* gas-phase reaction AlMe(OMe)2 → AlMe(OMe) + OMe: PBE0-D3(BJ) Al-L bond length in the reactant (L = leaving ligand, bound through O) 1.690 Å, cumulative Wiberg-Mayer bond order of the leaving ligand to the remaining fragment 0.78, relaxed force constant of the bond that breaks 388 N/m, QTAIM charge of the leaving ligand in the reactant -0.85 e, electronic dissociation energy to unrelaxed fragments 471 kJ/mol
* gas-phase reaction AlCl3(thf) → AlCl3 + THF, thf: tetrahydrofuran: PBE0-D3(BJ) Al-L bond length in the reactant (L = leaving ligand, bound through O) 1.886 Å, cumulative Wiberg-Mayer bond order of the leaving ligand to the remaining fragment 0.38, relaxed force constant of the bond that breaks 159 N/m, QTAIM charge of the leaving ligand in the reactant 0.01 e, electronic dissociation energy to unrelaxed fragments 198 kJ/mol
* gas-phase reaction Al(OEt)3 → Al(OEt)2 + OEt: PBE0-D3(BJ) Al-L bond length in the reactant (L = leaving ligand, bound through O) 1.682 Å, cumulative Wiberg-Mayer bond order of the leaving ligand to the remaining fragment 0.79, relaxed force constant of the bond that breaks 405 N/m, QTAIM charge of the leaving ligand in the reactant -0.84 e, electronic dissociation energy to unrelaxed fragments 471 kJ/mol
* the gas-phase reaction AlMe2(dmae) → AlMe2 + dmae, dmae: 2-dimethylaminoethoxo: PBE0-D3(BJ) Al-L bond length in the reactant (L = leaving ligand, bound through O) 1.760 Å, Al-L bond length in the reactant (L = leaving ligand, bound through N) 2.079 Å, cumulative Wiberg-Mayer bond order of the leaving ligand to the remaining fragment 1.02, QTAIM charge of the leaving ligand in the reactant -0.84 e, electronic dissociation energy to unrelaxed fragments 591 kJ/mol
* gas-phase reaction Al(hfac)3 → Al(hfac)2 + hfac, hfac: hexafluoroacetylacetonato: PBE0-D3(BJ) Al-L bond length in the reactant (L = leaving ligand, bound through O) 1.881 Å, cumulative Wiberg-Mayer bond order of the leaving ligand to the remaining fragment 0.83, QTAIM charge of the leaving ligand in the reactant -0.87 e, electronic dissociation energy to unrelaxed fragments 634 kJ/mol
* gas-phase reaction AlEt3(OMe2) → AlEt3 + Me2O: PBE0-D3(BJ) Al-L bond length in the reactant (L = leaving ligand, bound through O) 2.013 Å, cumulative Wiberg-Mayer bond order of the leaving ligand to the remaining fragment 0.34, relaxed force constant of the bond that breaks 84 N/m, QTAIM charge of the leaving ligand in the reactant 0.00 e, electronic dissociation energy to unrelaxed fragments 112 kJ/mol
* the gas-phase reaction AlBr3(OMe2) → AlBr3 + Me2O: PBE0-D3(BJ) Al-L bond length in the reactant (L = leaving ligand, bound through O) 1.920 Å, cumulative Wiberg-Mayer bond order of the leaving ligand to the remaining fragment 0.36, relaxed force constant of the bond that breaks 134 N/m, QTAIM charge of the leaving ligand in the reactant -0.01 e, electronic dissociation energy to unrelaxed fragments 172 kJ/mol
* the gas-phase reaction AlMeCl2(OMe2) → AlMeCl2 + Me2O: PBE0-D3(BJ) Al-L bond length in the reactant (L = leaving ligand, bound through O) 1.944 Å, cumulative Wiberg-Mayer bond order of the leaving ligand to the remaining fragment 0.35, relaxed force constant of the bond that breaks 119 N/m, QTAIM charge of the leaving ligand in the reactant 0.00 e, electronic dissociation energy to unrelaxed fragments 152 kJ/mol
* gas-phase reaction AlCl2(OH) → AlCl2 + OH: PBE0-D3(BJ) Al-L bond length in the reactant (L = leaving ligand, bound through O) 1.676 Å, cumulative Wiberg-Mayer bond order of the leaving ligand to the remaining fragment 0.81, relaxed force constant of the bond that breaks 431 N/m, QTAIM charge of the leaving ligand in the reactant -0.83 e, electronic dissociation energy to unrelaxed fragments 517 kJ/mol